Simulation summary

trigonal IrAgCu2Ga4 in P3m1
functional: mBEEF
calculated band-gap energy: 0.0 eV

Ca2GeS4 in P21/m, -1.2% uniaxial strain along [001]
functional: vdW-DF-cx
calculated band-gap energy: 2.1 eV

tetragonal Y2AuPd3 in P4mm, uniaxial strain ε = +1.5% along [100]
functional: HSE06
calculated band-gap energy: 0.0 eV

Ag2Zn2AlGaSe6 in P1, -4.5% uniaxial strain along [010], other dimensions held
functional: HSE06
calculated band-gap energy: 1.4 eV

monoclinic NiZn13 in C2/m
functional: HSE06
calculated band-gap energy: 0.0 eV

monoclinic Au2HfSSe2 in C2/m
functional: WC
calculated band-gap energy: 0.2 eV

orthorhombic NbIr in Pnma
functional: HSE06
calculated band-gap energy: 0.0 eV
lab value: NbIr (phase not stated): band gap = 0 eV (a metal, no gap)

orthorhombic In3As2Sb in Immm, (001) in-plane biaxial strain of +3%
functional: HSE06
calculated band-gap energy: 0.0 eV

trigonal Nb3Al2Mo4 in P-3m1, uniaxial strain ε = -1.5% along [1-100]
functional: TASK
calculated band-gap energy: 0.0 eV

monoclinic Sb2STe2 in P2/m, uniaxial strain ε = -1% along [010]
functional: B3PW91
calculated band-gap energy: 0.9 eV

orthorhombic La2AgAuIn4 in Amm2
functional: PBEsol
calculated band-gap energy: 0.0 eV

C13H16Ru in P-1, at 2 GPa
functional: r2SCAN0
calculated band-gap energy: 5.1 eV